{"compound": "gaseous GaH2(PH3)", "system": "name: dihydrido(phosphine)gallium", "method": "r2SCAN-D4//ωB97X-D3(BJ)", "remark": "not checked against measurements", "vertical ionisation energy (VIE) [eV]": 6.90, "adiabatic ionization energy (AIE) [eV]": 6.09, "electron affinity (vertical) [eV]": 0.45, "adiabatic EA [eV]": 0.95, "vertical electron detachment energy of the anion [eV]": 1.32}
{"compound": "clean Mo(110)", "system": "Mo(CO)6 adsorbed on a full inhibitor layer of trimethylamine (bound by NMe3 → C3H8N* + ½ H2; 3.3 per nm²), supercell area of 1.54 nm²", "method": "optB88-vdW//r2SCAN+rVV10", "remark": "not checked against measurements; it binds more strongly between the inhibitors", "ΔE_ads for the molecularly adsorbed state (negative = stable) [eV]": -0.67}
{"compound": "(2×2)-O/Ru(0001) (0.25 ML, hcp hollow)", "system": "surface Ru atom (bonded to O and 9 Ru, and to C of the adsorbate; 1.1 Å below the adsorbate-free surface's top heavy atom; one of 2 alike) beside reacted RuCpEt(CO)2 (split into C7H5O2Ru (on Ru) and C2H5 (on Ru)), 0.99 nm⁻² coverage", "method": "r2SCAN on r2SCAN+rVV10 geometries", "remark": "other products may be lower", "ground-state q_Bader(Ru) [e]": 0.33, "q_Bader(Ru) with the core hole (hole charge included) [e]": -0.01, "CLS_max − CLS_min for Ru 3d5/2 over like atoms (initial state) [eV]": 0.12}
{"compound": "Ni(CO)4/SiH2I2 thermal ALD of NiSi (Ni(CO)4 dosed first) on Ni/Si-terminated NiSi(111)", "system": "doses: 10 Pa for 2 s then 100 Pa for 10 s, with 5 s purges", "method": "a mean-field microkinetic model on r2SCAN+rVV10//rev-vdW-DF2 (worse than guessing on published processes)", "remark": "this model missed its lab check; growth from the precursor alone may be false; the model has no sink for the precursor's carbon, so any that stays limits growth; some by-products' volatility is assumed; no growth of NiSi, with solid SiC favoured; that may be false, as this functional puts deposition too far uphill", "net Ni atom uptake per ALD cycle at 200 °C [atoms/nm²]": 0.14, "net Si atom uptake per ALD cycle at 200 °C [atoms/nm²]": 0.27}
{"compound": "beta-Ga2O3", "system": "As on the O site, q = +1, 3-fold coordinated O site, host O–Ga bond lengths 1.84–1.94 Å", "method": "r²SCAN", "average Bader charge of 2 O atoms 3.1 Å from the defect center [e]": -1.29, "average Bader charge of 3 O atoms 3.2 Å from the defect center [e]": -1.29, "Bader charge on a single Ga atom at 3.3 Å from the defect centre [e]": 1.98, "Bader charge on a single O atom at 3.9 Å from the defect centre [e]": -1.30}
{"compound": "a-InZnO (In:Zn = 1:3)", "system": "In atom (bonded to 6 O at 2.14 to 2.31 Å), pristine, quenched model 4", "method": "r²SCAN", "remark": "such values missed their lab check, which had only other elements; a learned potential made the glass", "¹¹⁵In C_Q [MHz]": -147, "η (EFG)": 0.02}
{"compound": "polar orthorhombic (Pca21) ZrO2 with Ba on 3.12% of the cation sites and compensating vacancies on 1.56% of the O sites", "system": "clamped to the polar phase's (111) plane at -1% biaxial strain, in its own lowest orientation, one quasi-random Zr31BaO63 cell", "method": "r2SCAN+rVV10", "mean Bader net atomic charge on barium [e]": 1.53, "mean Bader net atomic charge on zirconium [e]": 2.68, "mean Bader net atomic charge on oxygen [e]": -1.34}
{"compound": "CF2 adsorbed on Si0.5Ge0.5(100), with OH on each dimer's Si and H on its Ge, on alternate sides of the row", "system": "coverage 0.82 per nm², reacted: its C on 1 Ge and 1 Si, inserted into a surface bond, and in the surface 1 Ge-Si bond opened", "method": "HSE06-D3//r2SCAN+rVV10", "remark": "not checked against measurements; one random arrangement of the alloy; other products may be lower", "reactive adsorption energy from the gas (negative if exothermic) [eV]": -2.46}
{"compound": "amorphous In-Ga-Zn oxide (In:Ga:Zn = 2:3:1)", "system": "H atom (of a hydroxyl; nearest O at 0.981 and 1.86 Å; its O has In at 2.15 Å (which has 6 O), In at 2.24 Å (6 O), In at 2.39 Å (5 O)) at interstitial H (charge +1; as a hydroxyl; nearest metals Ga at 2.6 Å, In at 2.6 Å, Ga at 2.7 Å, In at 2.8 Å and In at 3.0 Å)", "method": "LAK on r2SCAN geometries", "remark": "such values missed their lab check, which had only other elements; a learned potential made the glass", "²H quadrupole coupling constant C_Q [MHz]": 0.243, "η (EFG)": 0.03}
{"compound": "Al(C2H5)Br2* → AlBr2* + C2H5* on Al/Sc-terminated Al3Sc(111)", "method": "rev-vdW-DF2", "remark": "this method puts whole depositions too far uphill", "reaction energy with each species adsorbed separately [eV]": 0.36}
{"compound": "Si28B24N54C8H10 model of amorphous SiBCN with 8 at.% hydrogen", "system": "reaction Si-N + H2O → Si-OH + H-N of one molecule with one Si-N bond, at one 1.72 Å bond picked as typical, with the attacked Si bonded to 3 N and 1 C, and the leaving N to 1 B and 2 Si at angles of 108° and 117° to the bond, in the product", "method": "r2SCAN+rVV10", "remark": "the glass is a bond-switching model; other bonds change too; the attacked bond doesn't fully break", "distance between the attacked Si and the leaving N [Å]": 1.99, "distance of the molecule's oxygen atom from the attacked silicon atom [Å]": 1.85, "r(O_mol···H_transferred) [Å]": 3.10, "N···H distance (leaving atom to transferred atom) [Å]": 1.02}
{"compound": "Sr,Ta-codoped polar orthorhombic ZrO2 (Pca2₁) with 3.12% Sr and 6.25% Ta on the cation sites", "system": "zero stress, single Zr29Ta2SrO64 SQS, single domain, axis 1 ∥ long axis, axis 3 ∥ P (fluorite reference)", "method": "DFT-LDA", "remark": "not checked against measurements", "piezoelectric coefficient d33 [pm/V]": -3.6, "piezoelectric coefficient d31 [pm/V]": -1.1, "piezoelectric coefficient d32 [pm/V]": -2.7, "piezoelectric coefficient d15 [pm/V]": -1.7, "piezoelectric coefficient d24 [pm/V]": 9.6, "clamped-film piezoelectric coefficient d33,f along c [pm/V]": -4.97}